Simulation summary

With r²SCAN with independent particles and G0W0's gap, we obtain for InNbO4 (P2/c) an electronic permittivity by independent particles of 4.51. With DFT-r2SCAN, we obtain for Sr4InGe3 (Imm2) a density of 4.62 g/cm³, an energy above competing phases of 29 meV/atom, a cohesive energy of 3.31 eV/atom and a states at Fermi level of 0.24 per eV per atom. With the Wannier-Mott model (on r²SCAN's masses and permittivity), we obtain for Nb3As2Se5 (I-43m) a radius of the exciton by the Wannier-Mott model of 31.6 Å and a binding energy of the exciton by the Wannier-Mott model of 0.012 eV. With PBE with spin-orbit coupling, by independent particles and with the shift to HSE06's gap, where absorption reaches 1 per μm, we obtain for RbH2IBr2 (Cm) (gap: HSE06, wavelength: 589, thickness: 500) a photon energy at which absorption reaches 1 per μm with spin-orbit coupling of 5.35 eV.